r2SCAN+rVV10 gives an N atom (in a molecule with no bond to the surface; bonded to 2 C and Si; accepting an H bond from O) of intact adsorbed SiMe3(NEt2) on hydroxylated alpha-phase Al₂O₃ (0001) with 15.3 × 10¹⁴ bridging OH groups per cm² (surface coverage 0.73 nm⁻²) a d(N–C) of 1.47 Å, a d(N–Si) of 1.76 Å, a r(H···A) as hydrogen-bond acceptor from O–H of 2.12 Å and a perpendicular height above the outermost heavy atom of the adsorbate-free substrate of 3.0 Å.